[HSE] wurtzite GaN (space group P63mc), C on N's site next to O on N's site (remark: shallow levels aren't counted): maximum stable defect charge q = 1 e, minimum stable defect charge q = 0 e
[r²SCAN] α-tin(II) fluoride (10-1) surface (space group C2/c, No. 15), F-terminated, with Sn beneath: surface energy = 0.26 J/m²
[r²SCAN with HSE06 band edges] BeGeAs2 (space group I-42d, No. 122), lithium-for-beryllium substitution: (0/−1) defect level above the top of the valence band = 0.04 eV, (0/−1) defect level below the bottom of the conduction band = 1.26 eV
[r²SCAN] Y5Si1.5Sn1.5 (space group P63/mcm, No. 193), random solid solution: E_form = -0.81 eV/atom